With r²SCAN, we obtain for Fe₂PdPtTe₈ (C2/m) ((001) plane strained biaxially by +2%, remaining dimensions unchanged) (remark: doubtful: the cells may be in different spin or electronic states, so their differences needn't come from the stated change) a magnetic moment per atom of 0.33 μB per atom.
Calculations on YOCl (R-3m) with rev-vdW-DF2 yield a directional harmonic mean hole mass ⟨1/mh*⟩⁻¹ of 2.015 m_e, an arithmetic mean of the Voigt and Reuss shear moduli of 20.99 GPa, a VRH Young's modulus of 53.90 GPa, an elastic tensor component C11 of 129.1 GPa and an elastic tensor component C12 of 45.66 GPa.
With GGA-PBEsol, we obtain for Mg₂Cu₃SbO₆ (R-3c) (under biaxial strain of -1.6% in the (10-10) plane) a calculated band gap of 1.18 eV.
Calculations on Cd₅ZnS₃Se₃ (P3m1) with SevenNet-l3i5 (machine-learned potential) yield an atomic volume of 27.0 A^3/atom.
Calculations on Ba₂Au₂Zn (C2/m) with vdW-DF3-opt2 yield a DOS near EF (about ±0.2 eV) of 0.663 states/eV per atom.
With DFT-LDA, we obtain for Mn₃Ir₁₃ (Amm2) (remark: not the ground state) a calculated band gap of 0.00 eV.
With HSE, we obtain for MnRhAsO (Pmmn) (↑↓↑↓ spin order) a magnetic moment per atom of 0.00 μB per atom.
With PET-OMat-S (machine-learned potential), we obtain for FeIr2 (Fmmm) a formation energy per atom of -0.04 eV per atom.
Calculations on Ta₇In (Cmmm) (at 9 GPa) with MGGAC yield a DOS near EF (about ±0.2 eV) of 0.721 states/eV per atom.
Calculations on Sc₅Co₄Sn (P4/mmm) with HSE (remark: doubtful: it relaxed to a cell whose proportions differ from the given one's by over 8%) yield a calculated band gap of 0.00 eV.
With DD-r2SCANH, we obtain for BaSeI (Immm) (in the BaSeBr lattice) a calculated minimum direct band gap of 3.550 eV.
With r²SCAN, we obtain for CaRuO₄ (I4₁/amd) (under biaxial strain of -1% in the (001) plane) an a of 7.303 Å, a cell length c of 6.566 Å, a ρ of 3.891 g cm⁻³, a mean nearest-neighbour distance of 1.865 Å, a shortest center-to-vertex distance in the Ru coordination polyhedron of 1.769 Å and a longest Ru–neighbour distance in the first coordination sphere of 1.769 Å.